Within r2SCAN, the RbLiN2O6(100) surface [No. 122] (remark: perhaps lowered by a distortion) is found to have a surface energy γ of 0.19 J m⁻².
Within r2SCAN, the Ti3AlTbCa3O12(0001) surface [No. 146] (remark: may be polar) is found to have a surface energy γ of 1.20 J m⁻².
Within r2SCAN, the Mo4W3Nb2(10-11) surface [No. 164] is found to have a surface energy γ of 3.33 J m⁻².
the WMgNa4O6(2-10) surface [No. 2] was studied in r²SCAN+rVV10, where its surface energy γ equals 0.96 J m⁻².
Within r2SCAN, the ZnHf(111) surface [No. 221] is found to have a surface energy γ of 2.10 J m⁻².
Within r²SCAN+U, the Mn4ZnO5(001) surface [No. 87] is found to have a surface energy γ of 0.79 J m⁻².
Within r2SCAN, the zinc thioaluminate(01-1) surface [No. 1] is found to have a surface energy γ of 0.15 J m⁻².
the Rh2Co2Fe(100) surface [No. 83] was studied in r2SCAN, where its surface energy γ equals 2.31 J m⁻².
The (001) surface of HgSnS [P21/m] was studied in r²SCAN+rVV10, where its surface energy γ equals 0.27 J m⁻².
the Mn8Ge(211) surface [No. 139] was studied in r2SCAN, where its surface energy γ equals 1.72 J m⁻².
Within r2SCAN, the Mn2Ti4Sc(103) surface [No. 139] is found to have a surface energy γ of 1.80 J m⁻².
the AlInMnCrTi4(11-20) surface [No. 160] was studied in r2SCAN, where its surface energy γ equals 1.81 J m⁻².
the brannerite-type magnesium metavanadate(11-2) surface was studied in r2SCAN, where its surface energy γ equals 0.94 J m⁻².
the Os3Zr3Si2B(10-11) surface [No. 189] was studied in r2SCAN, where its surface energy γ equals 2.42 J m⁻².
the VScO3(2-1-13) surface [No. 148] was studied in r2SCAN, where its surface energy γ equals 1.54 J m⁻².
Within r2SCAN, the AlFe7(110) surface [No. 12] is found to have a surface energy γ of 2.51 J m⁻².
the TaMnN(001) surface [No. 129] was studied in r2SCAN, where its surface energy γ equals 1.15 J m⁻².
the AlMgCaNaSi4O12(100) surface [No. 5] was studied in r2SCAN, where its surface energy γ equals 1.88 J m⁻².
the NiMnTiHfSi2(0001) surface [No. 157] was studied in r²SCAN+rVV10, where its surface energy γ equals 2.74 J m⁻².
Within r2SCAN, the iron disilicide(301) surface [No. 62] (spin-restricted) (remark: may be polar) is found to have a surface energy γ of 2.00 J m⁻².
The (10-11) surface of Co2AlGe [P-6m2] was studied in r2SCAN, where its surface energy γ equals 1.43 J m⁻².
Within r2SCAN, the (111) surface of CoPdCu6 [Fm-3m] is found to have a surface energy γ of 1.59 J m⁻².
Within r2SCAN, the Fe5Ti4Gd(111) surface [No. 83] is found to have a surface energy γ of 1.81 J m⁻².
Within r2SCAN, the Sc2BC2F(011) surface [No. 62] is found to have a surface energy γ of 1.58 J m⁻².